DFT (r2SCAN) predicts that an O atom (bonded to 2 In and 1 Zn at 1.94 to 2.20 Å) in amorphous In-Ga-Zn oxide (In:Ga:Zn = 5:1:6) (defect-free, quenched sample 1) (remark: such values missed their lab check; a learned potential made the glass; the sign means little, as η is near 1) has a ¹⁷O C_Q of 3.43 MHz and an EFG asymmetry parameter η of 0.99.
r²SCAN+rVV10 gives the reaction Cl(g) → Cl(surface) on chlorine-modified NiSi(010) (initially bare, 7.1 adsorbed Cl/nm², Pnma indexing with b as the smallest lattice constant) (1.13 nm² surface cell) (remark: not checked against measurements; a rebuilt layer, which a real surface needn't reach; the starting surface has a lower form) a cumulative average reaction energy up to this coverage, starting from zero of -3.54 eV.
RPBE on rescaled r²SCAN geometries predicts that a free-standing 1.53 nm diameter [2-1-10] nanowire of Os (space group P63/mmc) (36 atoms per repeat, 300 K, current along the wire) (remark: not checked against measurements) has a ballistic conductance at E − EF = -0.2 eV of 32.3 G₀, a ballistic conductance at E − EF = -0.1 eV of 34.1 G₀, a ballistic conductance at E − EF = +0.1 eV of 32.9 G₀ and a ballistic conductance at E − EF = +0.2 eV of 28.5 G₀.
DFT (r2SCAN) predicts that the jump of one solute Mo atom into a neighboring Cu vacancy in cubic copper (Cu) (space group Fm-3m) (hop length 2.53 Å, hop vector (0, 0.5, 0.5) in units of the lattice vectors a, b, c) (remark: not checked against measurements; not relaxed in its magnetic state) has a migration barrier of 0.63 eV.
transition-state theory on PBE0-D3(BJ) with Lindemann falloff gives the gas-phase reaction Al(CH3CH(CH2)CH3)2(acac) → Al(CH3CH(CH2)CH3)(acac)(CH3) + CH3CHCH2 (acac: acetylacetonate) (remark: the same calculation in ωB97M-V missed its lab check on main-group rates) a log₁₀ of the unimolecular rate constant k_uni (s⁻¹) at 300 °C in 100 Pa of N2 of -8.3.
transition-state theory on optB88-vdW//r²SCAN+rVV10 predicts that tricarbonyl(trimethylenemethane)ruthenium adsorbed on a full inhibitor layer of dichlorodimethylsilane (bound by SiMe2Cl2 + H* → SiC2H6Cl* + HCl; 2.6 per nm²) on amorphous Si3N4 with 4.3 NH2 and 4.3 NH per 100 Å² of surface (1.16 nm² supercell) (remark: not checked against measurements; one patch of a glass that a learned potential made; the slab has a lower form; with estimated vibrations) has a log10(k_des/s⁻¹) for molecular desorption at 150 °C of 10.2, a log10(k_des/s⁻¹) for molecular desorption at 250 °C of 11.6 and a log10(k_des/s⁻¹) for molecular desorption at 350 °C of 12.6.
DFT (r2SCAN) predicts that the (N_O + V_In) complex in monoclinic IGZO (InGaZnO4) (space group P2/m) (Ga and Zn ordered in rows, charge +4, C1 symmetry, local vibrational mode: the 5th highest of 5, mostly of atoms other than the defect's N) (remark: its lab check passed, but had no case like this; the structure may be metastable in r2SCAN; may lie within the host's longitudinal optical band) has a harmonic vibrational frequency of 730 cm-1 and a ν̃_harm (¹⁴N → ¹⁵N at the defect's N) of 728 cm-1.
rev-vdW-DF2 gives AlMe3 adsorbed on the bare ruthenium (0001) surface (coverage 0.99 per nm², reacted: split into AlCH3 (on Ru) and 2 × CH3 (on Ru), 2 Al-C bonds opened) (remark: the same calculation in r2SCAN+rVV10 missed its lab check; counts from the monomer, though the vapour can be largely dimers; other products may be lower) a reactive chemisorption energy, gas-phase reference (negative = exothermic) of -2.93 eV.
PBEsol+SOC + Landauer transport gives the fcc Ir(111) / 3.5 Cl atoms per nm² / fcc Ir(111) junction (listed from the bottom up, close-packed rows parallel, the two leads twinned) (remark: the same calculation in r2SCAN missed its lab check on sharp joins of pure metals; an idealized interface) a specific resistance of 0.652 fΩ m², a 1 − T̄ (T̄ = mean electron transmission probability) of 54.1 % and a specific Landauer conductance (per unit area) of 0.8305 ×10¹⁵ S/m².
rev-vdW-DF2//r²SCAN+rVV10 gives the etch step (*O)3Si(OH) + H2O(g) + H2O(g) → (*O)2Si(OH)2 + *OH + H2O(g) (H2O breaking the Si-O back bond, with a second H2O as the proton's relay) on a-SiO2 (4.1 OH/nm²) (surface Si with pre-reaction bonds to O of 1.60, 1.63, 1.64 and 1.64 Å, of which the 1.64 Å one breaks, lateral cell area 1.45 nm²) (remark: not checked against measurements; one patch of a glass that a learned potential made; one site of one small amorphous model; the surface is metastable, as it has a lower form) a simultaneous adsorption energy of both reactant molecules (below zero when bound) of -1.34 eV, a reaction energy from separated reactants to separated products of -0.43 eV, an energy of the separated products relative to the separated reactants for the best site found of -1.18 eV and a reaction energy from separated reactants to adsorbed products of -0.82 eV.
r²SCAN-D4/SMD//B3LYP-D4 gives the Si-O bond-breaking step in wet etching of SiO2 (modeled by the Si(OH)3-OSi(OH)3 cluster) by liquid water (associative pathway in pure water, 2 extra explicit H2O) (remark: this method missed its lab check) a ΔG of the reactant complex vs. separated reactants (25 °C) of -7.8 kJ/mol, a relative Gibbs energy of intermediate 1 (adduct, 25 °C, separated reactants = 0) of 49.9 kJ/mol, a ΔG(separated reactants → adduct Int2) at 25 °C of 74.7 kJ/mol, a Gibbs energy ΔG at 25 °C of transition state 3 (silicon–oxygen bond cleavage accompanied by hydrogen transfer) referenced to infinitely separated reactants of 74.7 kJ/mol and a ΔG of the product complex vs. separated reactants (25 °C) of 10.4 kJ/mol.
LAK on r²SCAN geometries gives an O atom (bonded to 4 In; 3.77 Å from the defect) at an O vacancy holding one H (charge -1; as H on metal; the missing O was bonded to 2 In and 1 Zn; nearest metals Zn at 1.8 Å, In at 2.1 Å, In at 2.3 Å, In at 3.3 Å and In at 3.4 Å) in amorphous In-Ga-Zn oxide (In:Ga:Zn = 2:1:3) (remark: such values missed their lab check; a learned potential made the glass; metals trap two of the electrons, and in HSE06 such forms are almost never as stable as charge +1; includes a lasting rearrangement of the glass; the sign means little, as η is near 1) a ¹⁷O C_Q of -1.67 MHz.